With rev-vdW-DF2, we obtain for CHCHCHCHCH adsorbed on Rh(111) (remark: this method missed its lab check) a formation energy (against CH4(g) and H2(g)) of 3.96 eV. With r²SCAN+rVV10//rev-vdW-DF2, we obtain for Al(N(CH3)2)3F* on γ-TiAl(110) with Al termination (remark: the same calculation in rev-vdW-DF2 missed its lab check; the slab's lower magnetic state isn't used) a formation energy (against Al(s), CH4(g), NH3(g), HF(g) and H2(g)) of 1.06 eV. With optB88-vdW//rev-vdW-DF2, we obtain for CH2N adsorbed on the Ir(111) surface (remark: the same calculation in rev-vdW-DF2 missed its lab check) a formation energy (against CH4(g), NH3(g) and H2(g)) of 1.05 eV. Calculations on SiC adsorbed on the Ru(0001) surface with optB88-vdW//rev-vdW-DF2 (remark: the same calculation in rev-vdW-DF2 missed its lab check) yield a formation energy (against CH4(g), SiH4(g) and H2(g)) of 0.33 eV. Calculations on CH3C(O)CHC(CH2)O adsorbed on the Al/Co-terminated CoAl(110) surface with r²SCAN+rVV10//rev-vdW-DF2 (remark: the same calculation in rev-vdW-DF2 missed its lab check; the slab's lower magnetic state isn't used) yield a formation energy (against CH4(g), H2O(g) and H2(g)) of 4.36 eV. Calculations on substitutional F on the O site in amorphous In-Zn-O (In:Zn = 1:5) (at an O site originally bonded to Zn at 1.95 Å, Zn at 1.96 Å, Zn at 1.96 Å, Zn at 2.01 Å, Fermi level at the conduction band minimum, against ½F2 and ½O2) with DD-PBE0 (remark: a learned potential made the glass; not checked against measurements; one site in one model; includes a lasting rearrangement of the glass) yield a formation energy (charge -1) of 1.57 eV. Calculations on F on O's site in amorphous In-Zn oxide (In:Zn = 1:3) (mean over sites, Fermi level at the conduction band minimum, against ½F2 and ½O2) with HISS (remark: a learned potential made the glass; not checked against measurements; some sites trap no further electrons) yield a formation energy (charge +1) of -0.77 eV. Calculations on atomic Si adsorbed on Al-terminated θ-CuAl2(001) with RPBE//rev-vdW-DF2 (remark: the same calculation in rev-vdW-DF2 missed its lab check) yield a formation energy (against SiH4(g) and H2(g)) of -0.34 eV. With DD-PBE0, we obtain for interstitial O in amorphous In-Ga oxide (In:Ga = 1:2) (at a site where it rests at charge 0 as a peroxide ion, with O bonded to Ga at 1.88 Å, Ga at 2.12 Å, and O bonded to Ga at 2.00 Å, Ga at 2.01 Å, Fermi level at the conduction band minimum, against ½O2) (remark: a learned potential made the glass; not checked against measurements, and a related check on crystals missed; a single hole may be bound too weakly; one site in one model; includes a lasting rearrangement of the glass) a formation energy (charge -1) of -0.87 eV. With r²SCAN+rVV10//rev-vdW-DF2, we obtain for c-[C(CH2CH3)CH2CH2CHCH] adsorbed on RuAl(100) with Al termination (remark: the same calculation in rev-vdW-DF2 missed its lab check) a formation energy (against CH4(g) and H2(g)) of 6.15 eV. Calculations on substitutional F on the O site in amorphous In-Zn-O (In:Zn = 2:1) (at an O site originally bonded to In at 2.07 Å, In at 2.15 Å, In at 2.23 Å, In at 2.52 Å, Fermi level at the conduction band minimum, against ½F2 and ½O2) with DD-PBE0 (remark: a learned potential made the glass; not checked against measurements; one site in one model) yield a formation energy (charge +1) of -1.25 eV. Calculations on the O2 interstitial in amorphous In-Zn oxide with a cation ratio of In:Zn = 1:2 (at a site beside a void where it rests at charge 0 as a triplet O2 molecule, with O bonded to no metal, and O bonded to Zn at 2.34 Å, Zn at 2.44 Å, Fermi level at the conduction band minimum, against O2 gas) with r2SCAN meta-GGA (remark: a learned potential made the glass; not checked against measurements, and a related check on crystals missed; without dispersion; one site in one model) yield a formation energy (charge -1) of 0.63 eV. Calculations on Mo(cyclo[C(CHCH3)CHCHCHCHCH])(PhEt) adsorbed on Mo(110) precovered with 9.1 O per nm² (1.75 nm² cell, PhEt: ethylbenzene) with RPBE//rev-vdW-DF2 (remark: the same calculation in rev-vdW-DF2 missed its lab check on clean surfaces) yield a formation energy (against Mo(s), CH4(g) and H2(g)) of 19.63 eV. Calculations on interstitial H near the interfaces of HfO2 on an interfacial SiO2 layer on Si(001) (1.6 Å into the amorphous SiO2 from interface 1, the upper (001) face of Si against SiO2, bonded to 1 Si at charge +1, bonded to 1 Si at charge -1, Fermi level at the VBM of Si, against H2 molecules) with HSE06 hybrid DFT (remark: one site in one model; not checked against measurements) yield a formation energy (charge -1) of 1.30 eV. Calculations on CHCHN adsorbed on the Al/Ni-terminated NiAl(110) surface with RPBE//rev-vdW-DF2 (remark: the same calculation in rev-vdW-DF2 missed its lab check) yield a formation energy (against CH4(g), NH3(g) and H2(g)) of 3.95 eV. With HSE06 hybrid DFT, we obtain for the O-site N dopant in amorphous InGaZnO (In/Ga/Zn = 1/4/1) (at an O site originally bonded to Ga at 1.82 Å, Ga at 1.83 Å, Zn at 2.02 Å, Fermi level at the conduction band minimum, against ½N2 and ½O2) (remark: a learned potential made the glass; not checked against measurements, and a related check on crystals missed; one site in one model) a formation energy (charge -1) of 3.80 eV. Calculations on CH2NCH/t-MoSi2(112) (Si-terminated) with optB88-vdW//rev-vdW-DF2 (remark: the same calculation in rev-vdW-DF2 missed its lab check) yield a formation energy (against CH4(g), NH3(g) and H2(g)) of 2.32 eV. Calculations on chlorine interstitial (Cl_i) in amorphous In-Ga oxide with In:Ga = 1:1 (at a site where it rests at charge -1 as a chloride ion, with Cl bonded to In at 2.63 Å, In at 2.67 Å, Ga at 2.70 Å, Fermi level at the conduction band minimum, against ½Cl2) with r2SCAN meta-GGA (remark: a learned potential made the glass; not checked against measurements; one site in one model) yield a formation energy (charge -1) of -0.90 eV. With HSE06+D3(BJ), we obtain for an O vacancy near the interface of amorphous HfO2 on monolayer WS2 (4.2 Å into the amorphous HfO2 from interface 1, at a site bonded to 3 Hf, Fermi level at the VBM of monolayer WS2, against O2 molecules) (remark: one site in one model; not checked against measurements) a formation energy (charge +1) of 3.94 eV and a formation energy (charge 0) of 6.21 eV. Calculations on a neutral V_Mo center in molybdenum mononitride (Pnma) (rich limits set by the pure elements or spontaneous vacancies, ignoring other compounds) with RPBE on r²SCAN geometries (remark: not checked against measurements; the perfect host can distort, which makes this less sure) yield a formation energy (Mo-rich) of 0.53 eV and a formation energy (N-rich) of 0.09 eV. Calculations on AlH3I adsorbed on the Cu(111) surface with RPBE//rev-vdW-DF2 (remark: the same calculation in rev-vdW-DF2 missed its lab check; a bond is so stretched that an adsorbate may be little more than its pieces; some starts fell apart, so it may be short-lived) yield a formation energy (against Al(s), HI(g) and H2(g)) of -1.00 eV. Calculations on the O-site Cl dopant in amorphous InGaZnO (In/Ga/Zn = 3/1/1) (at an O site originally bonded to In at 2.10 Å, In at 2.18 Å, In at 2.23 Å, In at 2.40 Å, Fermi level at the conduction band minimum, against ½Cl2 and ½O2) with HISS (remark: a learned potential made the glass; not checked against measurements; one site in one model) yield a formation energy (charge +1) of 1.64 eV. With DD-PBE0, we obtain for a peroxide-type STH defect (q = +2) in a-InGaZnO (In/Ga/Zn = 1/3/2) (on atoms within a few Å of an O site at the top of the valence band, originally bonded to Ga at 1.82 Å, Zn at 1.91 Å, Zn at 2.07 Å, Fermi level at the conduction band minimum, against the perfect film) (remark: a learned potential made the glass; not checked against measurements, and a related check on crystals missed; one site in one model) a formation energy (charge +2) of 5.20 eV. Calculations on CH3N(C)CH2C adsorbed on the Ni(111) surface with optB88-vdW//rev-vdW-DF2 (remark: the same calculation in rev-vdW-DF2 missed its lab check) yield a formation energy (against CH4(g), NH3(g) and H2(g)) of 4.26 eV.